Formula, Space group, System, Theory, Remark, Result
SiC, P63mc, "6H polytype, in shear on (0001) along [2-1-10], other stresses relaxed", DFT (r2SCAN), -, ΔV/V0 at shear strain γ = 1.4% 0.0 %; ΔV/V0 at shear strain γ = 3.5% 0.0 %; ΔV/V0 at shear strain γ = 7% 0.0 %; ΔV/V0 at shear strain γ = 10.5% -0.1 %; ΔV/V0 at shear strain γ = 14% -0.1 %; ΔV/V0 at shear strain γ = 17.5% -0.3 %
cubic GaSb (gallium antimonide), #216, "in tension along [210], other stresses relaxed", DFT (r2SCAN), -, relative change in volume ΔV/V0 under 15% tensile strain 7.3 %; relative change in volume ΔV/V0 under 17.5% tensile strain 8.1 %; relative change in volume ΔV/V0 under 20% tensile strain 8.7 %; relative change in volume ΔV/V0 under 22.5% tensile strain 8.2 %; relative change in volume ΔV/V0 under 25% tensile strain 7.4 %; relative change in volume ΔV/V0 under 27.5% tensile strain 5.3 %
cubic NbC (niobium monocarbide), #225, "in tension along [110], other stresses relaxed", DFT (r2SCAN), -, relative change in volume ΔV/V0 under 1% tensile strain 0.5 %; relative change in volume ΔV/V0 under 2.5% tensile strain 1.3 %; relative change in volume ΔV/V0 under 5% tensile strain 2.6 %; relative change in volume ΔV/V0 under 7.5% tensile strain 3.9 %
BN, P63mc, "wurtzite structure, in shear on (0001) along [2-1-10], other stresses relaxed", DFT (r2SCAN), -, ΔV/V0 at shear strain γ = 21% 0.9 %; ΔV/V0 at shear strain γ = 24.5% 1.2 %; ΔV/V0 at shear strain γ = 28% 1.8 %; ΔV/V0 at shear strain γ = 28.4% 1.9 %
cubic CoAl (cobalt aluminide), #221, "in compression along [111], other stresses relaxed", DFT (r2SCAN), past the first instability in r2SCAN, relative volume change at 30% compressive strain -19.5 %
CdTe, F-43m, "in tension along [211], other stresses relaxed", DFT (r2SCAN), -, relative change in volume ΔV/V0 under 15% tensile strain 4.9 %; relative change in volume ΔV/V0 under 17.5% tensile strain 6.0 %; relative change in volume ΔV/V0 under 19% tensile strain 7.0 %; relative change in volume ΔV/V0 under 20% tensile strain 7.6 %; relative change in volume ΔV/V0 under 21.2% tensile strain 8.6 %; relative change in volume ΔV/V0 under 22.5% tensile strain 10.2 %
hexagonal AlTi₂C, #194, "MAX-phase structure, in shear on (0001) along [1-100], other stresses relaxed", DFT (r2SCAN), -, ΔV/V0 at shear strain γ = 12.2% 1.1 %; ΔV/V0 at shear strain γ = 12.7% 1.1 %; ΔV/V0 at shear strain γ = 13.1% 1.1 %; ΔV/V0 at shear strain γ = 14% 1.2 %
cubic Pd (palladium), #225, "in shear on (111) along [-1-12], other stresses relaxed", DFT (r2SCAN), "a lower, probably false magnetic state was set aside; past the first instability in r2SCAN", ΔV/V0 at shear strain γ = 23.6% 2.4 %; ΔV/V0 at shear strain γ = 24.5% 2.6 %; ΔV/V0 at shear strain γ = 25.4% 2.7 %; ΔV/V0 at shear strain γ = 26.2% 2.9 %; ΔV/V0 at shear strain γ = 28% 3.3 %; ΔV/V0 at shear strain γ = 31.5% 4.0 %
NbAl3, I4/mmm, "D022 structure, under a constant hydrostatic pressure of 4 GPa, in tension along [001], other stresses relaxed, stress and strain counted from the hydrostatic state", DFT (r2SCAN), -, relative change in volume ΔV/V0 under 15% tensile strain 12.0 %
cubic Ru (ruthenium), #225, "in biaxial tension in (110), equal strains in the plane, free along its normal", DFT (r2SCAN), past the first instability in r2SCAN, ΔV/V0 at 4% biaxial strain 6.0 %; ΔV/V0 at 6% biaxial strain 9.1 %; ΔV/V0 at 8% biaxial strain 12.3 %; ΔV/V0 at 10% biaxial strain 15.5 %; ΔV/V0 at 12% biaxial strain 18.5 %; ΔV/V0 at 14% biaxial strain 21.5 %
BAs, F-43m, "under a constant hydrostatic pressure of 8 GPa, in shear on (111) along [11-2], other stresses relaxed, stress and strain counted from the hydrostatic state", DFT (r2SCAN), -, ΔV/V0 at shear strain γ = 1.4% 0.0 %; ΔV/V0 at shear strain γ = 3.5% 0.0 %; ΔV/V0 at shear strain γ = 7% 0.0 %; ΔV/V0 at shear strain γ = 10.5% 0.0 %; ΔV/V0 at shear strain γ = 14% -0.1 %; ΔV/V0 at shear strain γ = 17.5% -0.2 %